Calculated properties

r2SCAN+rVV10 gives CrVO4-type InPO4 (Cmcm) a formation energy of -2.30 eV per atom.

DFT-r2SCAN predicts that Ga2AlN3 (Imm2) has a formation energy of -0.96 eV per atom.

DFT-HSE06 gives PbZn2SiN4 (Pmn21) a formation energy of -0.16 eV per atom.

DFT-PBEsol predicts that Hf5GaSn3 (P63/mcm) has a formation energy of -0.55 eV per atom.

DFT-r2SCAN gives Hf3Zr9O4 (R32) a formation energy of -1.51 eV per atom.

r2SCAN+U+rVV10 predicts that RbMoBr6 (R-3m) has a formation energy of -0.86 eV per atom.

DFT-r2SCAN gives Zr6PtSb2 (P-62m) a formation energy of -0.82 eV per atom.

DFT-HSE06 gives pseudowollastonite-type BaGeO3 a formation energy of -2.38 eV per atom.

DFT-r2SCAN predicts that MgZrGa2 (P4/mmm) has a formation energy of -0.49 eV per atom.

r2SCAN+rVV10 gives Cs2PbO2 (P-1) a formation energy of -1.43 eV per atom.

DFT-r2SCAN predicts that SrP2 (P2_1/c) has a formation energy of -0.95 eV per atom.

DFT-r2SCAN predicts that TiFeNi6 (Fm-3m) has a formation energy of -0.25 eV per atom.

DFT-HSE06 predicts that MnN (R3m) has a formation energy of -0.08 eV per atom.

r2SCAN+rVV10 predicts that α-Al4SiC4 has a formation energy of -0.20 eV per atom.

DFT-r2SCAN gives Ta8Mo (I4/mmm) a formation energy of -0.04 eV per atom.

r2SCAN+rVV10 gives MnFeAl4 (P4/mmm) a formation energy of -0.22 eV per atom.

DFT-r2SCAN predicts that CaAg2Si2 (I4/mmm) has a formation energy of -0.30 eV per atom.

DFT-r2SCAN gives Ca9Mg4Ni (P6_3/mmc) a formation energy of -0.06 eV per atom.

DFT-r2SCAN gives ordered TbSe0.5S0.5 (I4_1/amd) a formation energy of -2.16 eV per atom.

DFT-HSE06 gives BaGa2Se4 (P1) a formation energy of -1.21 eV per atom.

r2SCAN+rVV10 gives Ni3In2S2 (R-3m) a formation energy of -0.50 eV per atom.

DFT-r2SCAN predicts that Rh2Zn3 (P4/m) has a formation energy of -0.44 eV per atom.

r2SCAN+rVV10 predicts that Y4AgZn3 (R-3m) has a formation energy of -0.36 eV per atom.

DFT-r2SCAN predicts that SmPdGa3 (I-4m2) has a formation energy of -0.75 eV per atom.